Calculated properties

1. Zn2Ni9Sb (P4/mmm), P dopant on a Sb site (PSb), substituted fraction x = 1/4: r2SCAN meta-GGA substitution energy -0.49 eV
2. Ni4Co2FeMn (P4/mmm), Ag dopant on a Co site (AgCo) (next to 4 Mn and 8 Ni), substituted fraction x = 1/8: PET-OMat-S (machine-learned potential) substitution energy 0.77 eV
3. Al2Ru (I4/mmm), Pt dopant on an Al site (PtAl), substituted fraction x = 1/18: SCAN (remark: doubtful: it includes the strain energy of another functional's geometry) substitution energy 0.00 eV
4. Sc3Zn4Si2 (P31m), In substituting for Si, 1 in 6: r2SCAN meta-GGA substitution energy 0.97 eV
5. Sn2GeSi9 (P1), In substituting for Sn (next to 2 Ge and 2 Si), 1 in 4: PET-OMAD-S (machine-learned potential) substitution energy 0.38 eV
6. CsCl-type PdMn, Ni dopant on a Pd site (NiPd), substituted fraction x = 1/16: r2SCAN meta-GGA substitution energy 0.88 eV
7. ScLuLa4O9 (Cm), N dopant on an O site (NO) (site 1 of 9), substituted fraction x = 1/18: GGA-PBEsol substitution energy 5.27 eV
8. BiSnSe (P3m1), In dopant on a Bi site (InBi) (next to 3 Bi and 3 Se), substituted fraction x = 1/8: r²SCAN+rVV10 substitution energy 0.23 eV
9. NiMn2O8, Fe dopant on a Mn site (FeMn) in a sheet, substituted fraction x = 1/6: r2SCAN meta-GGA substitution energy 2.81 eV
10. HgCd3Se2Te2 (Pm), P dopant on a Se site (PSe) (next to 3 Cd and 1 Hg), substituted fraction x = 1/8: PBEsol+D3(BJ) (remark: doubtful: it includes the strain energy of another functional's geometry) substitution energy 1.62 eV
11. ordered BeSe0.5Te0.5 (I-42d), P dopant on a Te site (PTe), substituted fraction x = 1/16: PET-OMat-S (machine-learned potential) substitution energy 0.19 eV
12. Sn2TiZrS8 (P2/m), As dopant on a S site (AsS) (next to 2 Sn and 1 Zr), substituted fraction x = 1/16: SOGGA11 (remark: doubtful: it includes the strain energy of another functional's geometry) substitution energy 2.23 eV
13. BaH2TeO2F4 (Pmn21), Bi dopant on a Te site (BiTe), substituted fraction x = 1/4: SCAN+rVV10 (remark: doubtful: it includes the strain energy of another functional's geometry) substitution energy 1.20 eV
14. Al3PAsSb (C2221), Mg dopant on an Al site (MgAl) (next to 2 P and 2 Sb), substituted fraction x = 1/12: PET-MAD-S 1.6 (machine-learned potential) substitution energy 0.47 eV
15. AgCu2 (P-3m1), Au substituting for Ag, 1 in 9: PET-MAD-S 1.6 (machine-learned potential) substitution energy -0.29 eV
16. LiNbO3-type ULiO3, Na dopant on a Li site (NaLi), substituted fraction x = 1/8: GGA-PBEsol substitution energy 0.67 eV
17. Ti2CuSb3 (P-4m2), Sn dopant on a Sb site (SnSb) (5-fold site), substituted fraction x = 1/12: HSE06 hybrid DFT substitution energy 0.75 eV
18. Ga2AgAu5 (I4/mcm), Pd dopant on an Ag site (PdAg), substituted fraction x = 1/4: r²SCAN+D3(BJ)-ATM substitution energy -0.28 eV
19. SrLaRh2N2 (P-4m2), C substituting for N, 1 in 8: r2SCAN meta-GGA (remark: doubtful) substitution energy 1.28 eV
20. orthorhombic ditungsten carbide, P dopant on a C site (PC), substituted fraction x = 1/8: MS2 (remark: doubtful: it includes the strain energy of another functional's geometry) substitution energy 2.46 eV
21. In5AgTe8 (P-42m), I dopant on a Te site (ITe) (next to 1 Ag and 2 In), substituted fraction x = 1/16: DFT-LDA (remark: doubtful: it includes the strain energy of another functional's geometry) substitution energy -0.26 eV
22. B2 RuAl (Pm-3m), Hf substituting for Al, 1 in 16: HSE06 hybrid DFT substitution energy -0.53 eV
23. La2Ir3RhSi4 (C222), As substituting for Si (next to 4 Ir and 1 Si), 1 in 12: r2SCAN meta-GGA substitution energy 0.70 eV
24. Hf2LaNaO6 (Imm2), Sb dopant on a Hf site (SbHf), substituted fraction x = 1/8: GGA-PBEsol (remark: doubtful) substitution energy 7.40 eV